Computed values

r2SCAN+D3(BJ) predicts that C5H6IN3O2 [P212121, #19] (pressure: 0.5 GPa) has a mean electron effective mass of 6.25 electron masses.
HSE06+D3(BJ) gives C8H10N2O6 [P1] a calculated smallest direct gap of 4.563 eV.
BLYP gives Co6BGe2 [P-62m, #189] a density of states within about 0.2 eV of the Fermi level of 1.067 states/eV per atom, a spin polarisation near the Fermi level of -47.43 % and a largest spin moment on one atom of 0.998 μB.
SevenNet-l3i5 (machine-learned potential) gives HfTiRhCu3 [P4mm, #99] a volume of 14.6 Å³ per atom.
DFT-PBEsol predicts that Mg2CoO3 [Immm] (remark: not the ground state) has a net magnetic moment of 0.00 μB per atom.
DFT-HSE06 gives CsLi2I3 [P-4m2] (remark: doubtful) a hole mass (harmonic mean over directions) of 1.526 m_e.
DFT-r2SCAN gives WC-type VC a bulk modulus of 287 GPa.
DFT-PBEsol gives Cs5AuO2Te [P4/mmm, #123] (uniaxial strain ∥ [001]: -0.75%) an onset of strong absorption (10 per μm) of 2.556 eV, a reflectance at 589 nm of 16.59 %, a refractive index at 589 nm of 2.372, an extinction coefficient at 589 nm of 0.062, a refractive index at 193 nm of 1.563 and an extinction coefficient at 193 nm of 1.044.
HSE06+D3(BJ) gives C5H9NO3S [P1, #1] (pressure: 1.5 GPa) a calculated smallest direct gap of 5.646 eV.
SevenNet-l3i5 (machine-learned potential) predicts that Li2ZnGeS2Se2 [Fmm2, #42] (remark: without LO-TO splitting) has a highest zone-center phonon frequency of 376 cm⁻¹.
PET-OMat-S (machine-learned potential) gives YIrIn [C2/m] (remark: doubtful: it relaxed to a cell whose proportions differ from the given one's by over 8%) a bulk modulus of 76 GPa.
DFT-PBEsol predicts that CdAl2O4 [R3m] has a calculated band gap of 1.96 eV.
LAK predicts that Hf4TiNbN6 [P3m1, #156] has a density of states within about 0.4 eV of the Fermi level of 0.320 states/eV per atom.
MACE-MPA-0 (machine-learned potential) predicts that Ta4Pt3 [P6/mmm, #191] (remark: without LO-TO splitting) has a highest zone-center phonon frequency of 221 cm⁻¹.
PET-MAD-S 1.6 (machine-learned potential) predicts that B2 IrAl [Pm-3m] (+2% uniaxial strain along [110]) has a volume of 13.6 Å³ per atom.
DFT-r2SCAN gives CuGaO2 [Pm, #6] (remark: doubtful: the average over energy may be far from the value at the Fermi level itself, and can even change the other way) a density of states within about 0.4 eV of the Fermi level of 0.243 states/eV per atom.